Computed values

Task: estimate the MACE-MPA-0 (machine-learned potential) result for WP (space group Fm-3m).
Answer: energy relative to the WC type structure 786.4 meV/atom

Q: What does PET-OMAD-S (machine-learned potential) give for NbN (space group P63mc)?
A: The energy relative to the WC type structure is 471.3 meV/atom.